Calculated properties

Task: estimate the r2SCAN result for BaYAlO4 (Imma, no. 74).
Answer: ΔEf -3.2 eV atom⁻¹

Q: What does PET-OMat-S (machine-learned potential) give for Zr6VCrMn8 (I4/mmm, no. 139)?
A: The ΔEf is 0.0 eV atom⁻¹.

Task: estimate the RPA@r²SCAN result for W2CoAg (Pmm2) (remark: doubtful: it includes the strain energy of another functional's geometry).
Answer: ΔEf 0.5 eV atom⁻¹

Q: What does MACE-MPA-0 (machine-learned potential) give for Zr3Pd4Sb2As2 (I-42m)?
A: The ΔEf is -0.7 eV atom⁻¹.

Task: estimate the mBEEF result for Ca8Rh (Fm-3m, no. 225).
Answer: ΔEf -0.1 eV atom⁻¹

Task: estimate the PBEsol result for InTlBr6 (R-3, no. 148).
Answer: ΔEf -0.8 eV atom⁻¹

Q: What does PBEsol give for TaOsP (Pnma)?
A: The ΔEf is -0.6 eV atom⁻¹.

Q: What does r2SCAN give for Sr4Ti4O11 (Amm2, no. 38)?
A: The ΔEf is -3.4 eV atom⁻¹.

Task: estimate the PBEsol result for Cs2LiCoI6 (P-3m1, no. 164).
Answer: ΔEf -1.1 eV atom⁻¹

Task: estimate the r2SCAN result for Hf3ZrO8 (R-3m, no. 166).
Answer: ΔEf -3.8 eV atom⁻¹

Q: What does HSE06 give for Y3GeN (Pm-3m, no. 221) (remark: doubtful: it includes the strain energy of another functional's geometry)?
A: The ΔEf is -1.1 eV atom⁻¹.

Task: estimate the LDA result for CaCo2Si2 (I4/mmm) (remark: doubtful: it includes the strain energy of another functional's geometry).
Answer: ΔEf -0.7 eV atom⁻¹

Task: estimate the PBEsol result for Tl6WO12 (R-3, no. 148).
Answer: ΔEf -1.1 eV atom⁻¹

Q: What does r2SCAN give for CuAl6Sb2 (P-62m, no. 189)?
A: The ΔEf is 0.1 eV atom⁻¹.

Task: estimate the LDA result for Cs2NaFeI6 (P-3m1, no. 164) (remark: doubtful: it includes the strain energy of another functional's geometry).
Answer: ΔEf -1.2 eV atom⁻¹

Q: What does PET-OMat-S (machine-learned potential) give for ScPtCoCu (Pmmm, no. 47)?
A: The ΔEf is -0.5 eV atom⁻¹.

Task: estimate the RPA@r²SCAN result for infinite-layer YNiO2 (remark: doubtful: it includes the strain energy of another functional's geometry).
Answer: ΔEf -2.3 eV atom⁻¹

Task: estimate the r2SCAN result for Ti4N (Cmce, no. 64).
Answer: ΔEf -0.9 eV atom⁻¹

Q: What does optPBE-vdW give for NbV2P (Cmcm) (remark: doubtful: it includes the strain energy of another functional's geometry)?
A: The ΔEf is -0.7 eV atom⁻¹.

Q: What does SOGGA give for PdCuSn (P4/nmm, no. 129)?
A: The ΔEf is -0.3 eV atom⁻¹.

Task: estimate the r2SCAN result for BaRhWO6 (P312, no. 149).
Answer: ΔEf -2.1 eV atom⁻¹

Task: estimate the r²SCAN+SOC result for Au3Bi (Pmmn, no. 59) (remark: doubtful: it includes the strain energy of another functional's geometry).
Answer: ΔEf 0.1 eV atom⁻¹

Q: What does PBEsol give for NiAu2In2 (P-3m1, no. 164)?
A: The ΔEf is -0.1 eV atom⁻¹.

Q: What does LDA give for Mg3Y3PtAuAl (P-6, no. 174) (remark: doubtful: it includes the strain energy of another functional's geometry)?
A: The ΔEf is -0.7 eV atom⁻¹.

Q: What does BEEF-vdW give for Zr2MnPt9 (P4/mmm, no. 123)?
A: The ΔEf is -0.8 eV atom⁻¹.

Task: estimate the MS2 result for V6CrRu (Cmmm, no. 65) (remark: doubtful: it includes the strain energy of another functional's geometry).
Answer: ΔEf -0.2 eV atom⁻¹

Q: What does HSE06 give for Ba6SiGeO2 (P4/mmm, no. 123)?
A: The ΔEf is -1.3 eV atom⁻¹.

Task: estimate the PET-MAD-S 1.6 (machine-learned potential) result for Mg3NbAu4 (P4/mmm, no. 123).
Answer: ΔEf -0.4 eV atom⁻¹

Task: estimate the PET-OMat-S (machine-learned potential) result for InCuSn8 (C222).
Answer: ΔEf 0.1 eV atom⁻¹

Q: What does MACE-MPA-0 (machine-learned potential) give for NbMoCo6 (P-6m2)?
A: The ΔEf is -0.1 eV atom⁻¹.

Task: estimate the WC result for LaSr3Pd (I4mm, no. 107).
Answer: ΔEf -0.2 eV atom⁻¹

Task: estimate the PBEsol result for Hf2ZrNi4Sb4 (I-42m).
Answer: ΔEf -0.6 eV atom⁻¹